With r2SCAN+rVV10, we obtain for the reaction Hf(OtBu)4 → C16H35HfO4* + H* (by C-H scission; Hf(OtBu)4 = tetrakis(tert-butoxo)hafnium) at a full inhibitor layer of ethanol (bound by EtOH → C2H5O* + ½ H2; 6.7 per nm²) on bare W(110) (1.48 nm² cell) (remark: not checked against measurements; a product has no bond to the surface, and might desorb) a reaction energy with the products still adsorbed, referenced to the separated reactants of 1.00 eV.

Calculations on dissociation of adsorbed PH3 into PH2* and H* on Si-terminated t-MoSi2(112) (tetragonal) with RPBE//rev-vdW-DF2 (remark: not checked against measurements) yield an energy change of the surface reaction, each species adsorbed on its own of -0.85 eV.

Calculations on the reaction MoBr2* → MoBr* + Br* on Mo(321) with rev-vdW-DF2 (remark: this method puts whole depositions too far uphill) yield an energy change of the surface reaction, each species adsorbed on its own of -0.28 eV.

With rev-vdW-DF2//r2SCAN+rVV10, we obtain for the reaction Et2S → C4H9S* + H* (by C-H scission; Et2S = diethyl sulfide) on bare Cu(111) slab (0.88 nm² cell) (remark: not checked against measurements) a ΔE_rxn (separated reactants → adsorbed products, surface annealed) of -0.23 eV.

With rev-vdW-DF2//r2SCAN+rVV10, we obtain for the reaction SnCl4 → SnCl3* + Cl* (opening one of the surface's Si-Si bonds) on hydrogen-terminated silicon (110) surface with one H atom on each topmost Si (1.25 nm² cell) (remark: not checked against measurements) a reaction energy with the products still adsorbed, referenced to the separated reactants of 0.36 eV.

Calculations on the surface reaction Al(CH3)3(ads) + RhCl(CO)2(ads) → Al(CH3)3Cl(ads) + Rh(CO)2(ads) on Rh(211) with r2SCAN+rVV10//rev-vdW-DF2 (remark: this method puts whole depositions too far uphill; a pose with a barely broken bond is lower; the slab's lower magnetic state isn't used) yield an energy change of the surface reaction, each species adsorbed on its own of 0.90 eV.

Calculations on the reaction O-H* + SiH3(NiPr2) → O-SiH3* + HNiPr2 (SiH3(NiPr2) = (diisopropylamino)silane) on methylated a-SiO2 representing SiOCH, with surface densities of 2.8 nm⁻² for Si-CH3 and 1.4 nm⁻² for OH (1.45 nm² cell) with rev-vdW-DF2//r2SCAN+rVV10 (remark: not checked against measurements; one patch of a glass that a learned potential made; the slab may have a lower form) yield a reaction energy with the products still adsorbed, referenced to the separated reactants of -1.14 eV, an energy of the separated products relative to the separated reactants of -0.78 eV and an energy cost of desorbing the volatile by-product of 0.36 eV.

With HSE06-D3(BJ)//r2SCAN+rVV10, we obtain for the etch step (*Ge)GeF3 + H(g) → *Ge• + GeHF3(g) (H• breaking the last Ge-Ge back bond; once the site has reacted with 2 F2) on F-terminated Si0.5Ge0.5(100)-(2×1) surface with one F per dimer atom (1.22 nm² cell) (remark: not checked against measurements; one random arrangement of the alloy) a net reaction energy including product desorption, relative to the separated reactants of -1.29 eV.

With RPBE//r2SCAN+rVV10, we obtain for the reaction tBuCOOH → C5H9O2* + H* (by C-H scission; tBuCOOH = pivalic acid) on bare Ru(0001) (1.01 nm² cell) (remark: not checked against measurements) a reaction energy with the products still adsorbed, referenced to the separated reactants of 0.98 eV.

Calculations on the etch step Cl2(g) → Cl (on 1 O and 2 Sr) + Cl (on 2 Sr) (Cl2 breaking its Cl-Cl bond) on bare (001) face of tetragonal-phase SrTiO3, terminated by a SrO plane (1.21 nm² cell) with r2SCAN+rVV10 (remark: not checked against measurements) yield a reaction energy relative to the separated reactants of -2.20 eV.

Calculations on cyclo[CH(SiI2)CHCHCHCH]* → cyclo[CH(SiI)CHCHCHCH]* + I* on C54-type TiSi2(111) with Si termination with rev-vdW-DF2 (remark: not checked against measurements) yield an energy change of the surface reaction, each species adsorbed on its own of -0.12 eV.

Calculations on the reaction O-H* + Hf(OtBu)4 → O-Hf(OtBu)3* + tBuOH (Hf(OtBu)4 = tetrakis(tert-butoxo)hafnium) on hydroxylated m-ZrO2(-111) slab carrying 4.5 bridging OH per nm² (1.33 nm² cell) with HSE06-D3(BJ)//r2SCAN+rVV10 (remark: not checked against measurements) yield a reaction energy with the products still adsorbed, referenced to the separated reactants of -2.38 eV, an energy of the separated products relative to the separated reactants of -1.86 eV, an annealed-surface reaction energy, separated reactants to separated products of -2.10 eV and an energy cost of desorbing the volatile by-product of 0.52 eV.